Simulation summary

r2SCAN ΔSCF on r2SCAN+rVV10 geometries run on clean Rh(111) surface, surface Rh atom (bonded to 9 Rh, and to Ru of the adsorbate; level with the adsorbate-free surface's top heavy atom; one of 3 alike) beside intact adsorbed RuCp2, coverage = 1.01/nm2 (remark: its lab check passed, but had no case like this; partly dissociated, with a bond stretched by over 18%; at best metastable, as a reacted form is lower) finished: Rh 3d5/2 core-level binding energy relative to EF (calibrated against one experimental peak) = 307.04 eV, binding energy offset of the rhodium 3d5/2 photoemission peak from the substrate's own peak = -0.18 eV, initial-state contribution to the Rh 3d5/2 core-level shift relative to the substrate peak = -0.24 eV, final-state term of ΔEB(Rh 3d5/2) relative to the substrate peak = 0.06 eV